Simulation summary

compound & symmetry & case & theory & result \\
\hline
SrAsH & R3m, #160 & biaxially strained by +1.5% in the (0001) plane & r2SCAN meta-GGA & volume 23 Å³/atom \\
Ti2Ru7 & Fmmm & +1% uniaxial strain along [001] & r2SCAN meta-GGA & lattice constant a 4.640 Å; lattice constant b 8.994 Å; lattice constant c 12.59 Å; density 10.15 g/cm³; mean distance to the nearest neighbour 2.508 Å; shortest distance from Ti to its first shell of neighbours 2.752 Å \\